band-to-band tunnelling in the simulated diode, from HSE06-matched PBE bands predicts that Al3GaSb4 (thickness 1.55 um, dopant conc. 1E+15 cm-3) (remark: an upper limit) has a log₁₀ tunnelling current density at breakdown of -20 A/cm².
band-to-band tunnelling in the simulated diode, from HSE06-matched PBE bands predicts that Al3GaAs4 (thickness 1.65 um, dopant conc. 1E+15 cm-3) (remark: an upper limit) has a log₁₀ tunnelling current density at breakdown of -20 A/cm².
VASP (PBE) predicts that 0.6 µm of Al3GaP4, doped to 1e15 cm⁻³ (remark: an upper limit) has a log₁₀ tunnelling current density at breakdown of -20 A/cm².
Quantum ESPRESSO (PBE) gives a 10 µm zinc-blende SiC layer doped at 2×10¹⁶ cm⁻³ (remark: an upper limit) a log₁₀ tunnelling current density at breakdown of -20 A/cm².
Quantum ESPRESSO (PBE) gives 20 um 2H-BP with 3E15/cm3 doping (remark: an upper limit) a log₁₀ tunnelling current density at breakdown of -20 A/cm².
VASP (mBJ) predicts that GaAs (thickness 0.95 um, dopant conc. 1E+15 cm-3) (remark: an upper limit) has a log₁₀ tunnelling current density at breakdown of -20 A/cm².
VASP (mBJ) predicts that GeSi (thickness 1 um, dopant conc. 1E+15 cm-3) (remark: an upper limit) has a log₁₀ tunnelling current density at breakdown of -20 A/cm².
band-to-band tunnelling in the simulated diode, from HSE06-matched PBE bands predicts that In2AsP (thickness 0.85 um, dopant conc. 1E+15 cm-3) has a log₁₀ tunnelling current density at breakdown of -0.417 A/cm².
VASP (mBJ) predicts that 10 µm of 2H-C, doped to 1e16 cm⁻³ (remark: an upper limit) has a log₁₀ tunnelling current density at breakdown of -20 A/cm².
Band-to-band tunnelling model with HSE06 gap and PBE momentum matrix elements predicts that 3C-GaN (10 µm thick, doping 8e15 cm⁻³) has a log₁₀ tunnelling current density at breakdown of -19.9 A/cm².
Quantum ESPRESSO (PBE) gives 20 µm of 4H-BAs, doped to 3.7e15 cm⁻³ (remark: an upper limit) a log₁₀ tunnelling current density at breakdown of -20 A/cm².
VASP (mBJ) gives (GeSi)(Si) (thickness 1.52 um, dopant conc. 2E+15 cm-3) (remark: an upper limit) a log₁₀ tunnelling current density at breakdown of -20 A/cm².
VASP (PBE) predicts that 1.5 µm of GaP, doped to 5e15 cm⁻³ (remark: an upper limit) has a log₁₀ tunnelling current density at breakdown of -20 A/cm².
Band-to-band tunnelling model with HSE06 gap and PBE momentum matrix elements predicts that a 20-micrometre-thick layer of 4H Al3GaN4 containing 4 × 10¹⁵ dopant atoms per cubic centimetre has a log₁₀ tunnelling current density at breakdown of -13.9 A/cm².
VASP (mBJ) gives AlP (thickness 1.05 um, dopant conc. 1E+15 cm-3) (remark: an upper limit) a log₁₀ tunnelling current density at breakdown of -20 A/cm².
VASP (mBJ) predicts that Al3InP4 (thickness 0.7 um, dopant conc. 1E+15 cm-3) (remark: an upper limit) has a log₁₀ tunnelling current density at breakdown of -20 A/cm².
Band-to-band tunnelling model with HSE06 gap and PBE momentum matrix elements gives 3C-GaN (20 µm thick, doping 2e15 cm⁻³) (remark: an upper limit) a log₁₀ tunnelling current density at breakdown of -20 A/cm².
band-to-band tunnelling in the simulated diode, from HSE06-matched PBE bands predicts that 1.5 µm of Ga2AsP, doped to 1e15 cm⁻³ (remark: an upper limit) has a log₁₀ tunnelling current density at breakdown of -20 A/cm².
VASP (PBE) predicts that AlSb (thickness 0.7 um, dopant conc. 1E+15 cm-3) (remark: an upper limit) has a log₁₀ tunnelling current density at breakdown of -20 A/cm².
VASP (mBJ) gives 20 µm of 3C-BN, doped to 2.5e15 cm⁻³ (remark: an upper limit) a log₁₀ tunnelling current density at breakdown of -20 A/cm².
VASP (mBJ) gives AlIn3P4 (thickness 1.15 um, dopant conc. 1E+15 cm-3) (remark: an upper limit) a log₁₀ tunnelling current density at breakdown of -20 A/cm².
band-to-band tunnelling in the simulated diode, from HSE06-matched PBE bands gives AlGaP2 (thickness 1.15 um, dopant conc. 1E+15 cm-3) (remark: an upper limit) a log₁₀ tunnelling current density at breakdown of -20 A/cm².
Band-to-band tunnelling model with HSE06 gap and PBE momentum matrix elements gives a 4H-BN epilayer (10 µm, 5E16 cm⁻³ doping) (remark: an upper limit) a log₁₀ tunnelling current density at breakdown of -20 A/cm².
band-to-band tunnelling in the simulated diode, from HSE06-matched PBE bands gives AlGa3As3P (thickness 1.25 um, dopant conc. 1E+15 cm-3) (remark: an upper limit) a log₁₀ tunnelling current density at breakdown of -20 A/cm².